Calculated properties

## a-InGaZnO4 obtained at a quenching rate of 3 K ps⁻¹, O atom (bonded to 1 In, 1 Ga and 1 Zn; 3.92 Å from the defect) at interstitial H (charge -1; as a hydroxyl; nearest metals In at 2.5 Å, Zn at 2.6 Å, In at 2.6 Å, Ga at 2.8 Å and Zn at 2.8 Å)
HSE06 on r2SCAN geometries results
remark: such values missed their lab check; a learned potential made the glass; it may ionize in a larger cell; metals trap two of the electrons, and in HSE06 such forms are almost never as stable as charge +1
quadrupole coupling C_Q of ¹⁷O: 5.52 MHz

## α-quartz SiO2 (P3221), Cd dopant on a Si site, total magnetic moment 1 μB for q = +1 and 0 μB for q = 0
HISS results
remark: it has rearranged away from the named sites; the same atoms are lower as another defect; such barriers missed their lab check, and real ones can be far lower
Marcus capture barrier (hole capture at charge 0): 0.03 eV